Crystal	Symmetry	Case	Method	Remark	Ionization potential (IP) [eV]
Mo2SSeTe2	#8	isolated sheet, 2 layers	r²SCAN	doubtful	5.28
RbSbTe2(11-20)	#160	4.4 Å film	r²SCAN	-	4.22
LaAgOSe(101)	#129	11.2 Å film	r²SCAN	-	3.20
RbKMnF6	F-43m	(110) surface, 5.9 Å film	vdW-DF-C09	-	6.60
Rh2O3(II)	-	(010) surface plane, 10.3 Å film	HSE	-	5.94
CsHg2InSe4(001)	#23	13.8 Å film	GGA-PBEsol	-	5.72
Ba2TaN3(001)	#15	6.6 Å film	GGA-PBEsol	-	3.54
orthorhombic CaZrO3(001)	#62	11.1 Å film	r²SCAN+rVV10	-	6.16
Ga3PAs2(100)	#5	5.9 Å film	r²SCAN	-	5.33
KScS2(11-20)	#166	7.6 Å film	r²SCAN	-	4.94
HfSn4SSe9	-	isolated sheet	r²SCAN+rVV10	doubtful	6.16
HgGa4As4S	R3m	(11-20) surface, 6.0 Å film	r²SCAN	-	5.46
Zn2SnGeAs4(100)	#82	14.4 Å film	r²SCAN+D3(BJ)	-	5.19
In3Al2N4As(11-20)	#160	3.5 Å film	HSEsol	-	6.13
YTaIr2Sb2(100)	#31	11.2 Å film	LDA	-	3.98
SnSSe	P63mc	sheet, 2 layers	rev-vdW-DF2	doubtful	6.52